We ran DFT-r2SCAN on In3AgPt2La3 (P-62m, no. 189) and found that its nearest neighbours (Ag–In) is 2.87 Å, its nearest neighbours (Pt–In) is 2.99 Å and its nearest neighbours (La–Pt) is 3.13 Å. We ran DFT-r2SCAN on Rh4BaB4 (P4_2/n, no. 86) and found that its nearest neighbours (B–B) is 1.89 Å, its nearest neighbours (Rh–B) is 2.13 Å and its nearest neighbours (Ba–B) is 3.01 Å. When stillwellite PrSiBO5 is calculated with DFT-r2SCAN, the nearest neighbours (B–O) is 1.44 Å, the nearest neighbours (Si–O) is 1.60 Å and the nearest neighbours (Pr–O) is 2.41 Å. We ran r2SCAN+rVV10 on UInHgCl6 (P-31c, no. 163) and found that its nearest neighbours (U–Cl) is 2.54 Å, its nearest neighbours (In–Cl) is 3.16 Å and its nearest neighbours (Hg–Cl) is 3.31 Å. When CaKBO3 (C2/m, no. 12) is calculated with DFT-r2SCAN, the nearest neighbours (B–O) is 1.38 Å, the nearest neighbours (Ca–O) is 2.28 Å and the nearest neighbours (K–O) is 2.57 Å. When NpPb2NaBr8 (P2/m, no. 10) is calculated with r2SCAN+U, the nearest neighbours (Np–Br) is 2.91 Å, the nearest neighbours (Pb–Br) is 2.94 Å and the nearest neighbours (Na–Br) is 3.01 Å. When CuFeLaC (P4/nmm, no. 129) is calculated with DFT-r2SCAN, the nearest neighbours (Fe–C) is 2.00 Å, the nearest neighbours (Cu–Cu) is 2.41 Å and the nearest neighbours (La–C) is 2.84 Å. When GaAu2Sr6 (Fmmm, no. 69) is calculated with r2SCAN+rVV10, the nearest neighbours (Sr–Au) is 3.24 Å and the nearest neighbours (Sr–Ga) is 3.31 Å. When BiY6Sb2As3 (C2/m, no. 12) is calculated with r2SCAN+rVV10, the nearest neighbours (Y–As) is 2.91 Å, the nearest neighbours (Y–Sb) is 3.07 Å and the nearest neighbours (Y–Bi) is 3.10 Å. When VMo2Te6 (C2/m) is calculated with r2SCAN+rVV10, the nearest neighbours (Mo–Te) is 2.68 Å and the nearest neighbours (V–Te) is 2.71 Å. We ran DFT-r2SCAN on Pd2SrGe2 (I4/mmm, no. 139) and found that its nearest neighbours (Pd–Ge) is 2.52 Å and its nearest neighbours (Sr–Pd) is 3.38 Å. We ran DFT-r2SCAN on AlPtNbTi (Pmmm, no. 47) and found that its nearest neighbours (Pt–Al) is 2.76 Å and its nearest neighbours (Ti–Nb) is 2.76 Å. We ran DFT-r2SCAN on FeRbH4 (C2/m, no. 12) and found that its nearest neighbours (Fe–H) is 1.53 Å and its nearest neighbours (Rb–H) is 2.76 Å. We ran r2SCAN+rVV10 on C4H12N6O3 (P-1, no. 2) and found that its nearest neighbours (H–N) is 1.01 Å, its nearest neighbours (C–H) is 1.09 Å, its nearest neighbours (O–N) is 1.23 Å and its nearest neighbours (C–N) is 1.33 Å. We ran DFT-r2SCAN on AlFe7 (Fm-3m, no. 225) and found that its nearest neighbours (Fe–Al) is 2.58 Å and its nearest neighbours (Fe–Fe) is 2.58 Å. We ran r2SCAN+rVV10 on AgPmSrTe3 (P2_1/m, no. 11) and found that its nearest neighbours (Ag–Te) is 2.85 Å, its nearest neighbours (Pm–Te) is 3.10 Å and its nearest neighbours (Sr–Te) is 3.34 Å. We ran DFT-r2SCAN on Zn10Cu2La (Fmmm, no. 69) and found that its nearest neighbours (Cu–Cu) is 2.48 Å, its nearest neighbours (Zn–Zn) is 2.48 Å, its nearest neighbours (Cu–Zn) is 2.52 Å and its nearest neighbours (La–Zn) is 3.17 Å. When B2 cerium monotelluride is calculated with r2SCAN+rVV10, the nearest neighbours (Ce–Te) is 3.37 Å. When C8H10FNO4 (C2, no. 5) is calculated with r2SCAN+rVV10, the nearest neighbours (H–O) is 1.00 Å, the nearest neighbours (H–N) is 1.03 Å, the nearest neighbours (C–H) is 1.08 Å, the nearest neighbours (C–O) is 1.22 Å, the nearest neighbours (C–F) is 1.41 Å and the nearest neighbours (C–N) is 1.49 Å. We ran DFT-r2SCAN on GaRuCoZr (F-43m, no. 216) and found that its nearest neighbours (Co–Ga) is 2.66 Å, its nearest neighbours (Zr–Co) is 2.66 Å and its nearest neighbours (Zr–Ru) is 2.66 Å. When PdLa4Si3 (Pmm2, no. 25) is calculated with DFT-r2SCAN, the nearest neighbours (Si–Si) is 2.52 Å, the nearest neighbours (Pd–Si) is 2.57 Å, the nearest neighbours (La–Pd) is 3.13 Å and the nearest neighbours (La–Si) is 3.15 Å. When Nb3Sc2MgN6 (C2/m, no. 12) is calculated with DFT-r2SCAN, the nearest neighbours (Nb–N) is 2.09 Å, the nearest neighbours (Sc–N) is 2.17 Å and the nearest neighbours (Mg–N) is 2.18 Å. We ran DFT-r2SCAN on GaAgLaCa (F-43m, no. 216) and found that its nearest neighbours (Ca–Ag) is 3.24 Å, its nearest neighbours (La–Ag) is 3.24 Å and its nearest neighbours (La–Ga) is 3.24 Å. We ran r2SCAN+rVV10 on Rb4P21I (Cmcm, no. 63) and found that its nearest neighbours (P–P) is 2.14 Å, its nearest neighbours (Rb–P) is 3.31 Å and its nearest neighbours (Rb–I) is 3.73 Å.